1. tetragonal perovskite BaTiO3, Pd at the Ba position: hybrid DFT (HSE06) (remark: the perfect host is probably unstable at 0 K) dNN(Pd–O) at q = +2 1.86 angstrom, palladium displacement from the lattice site in the +2 charge state 1.03 angstrom, dNN(Pd–O) at q = +1 1.92 angstrom, palladium displacement from the lattice site in the +1 charge state 1.35 angstrom, dNN(Pd–O) at q = 0 2.01 angstrom, palladium displacement from the lattice site in the 0 charge state 1.51 angstrom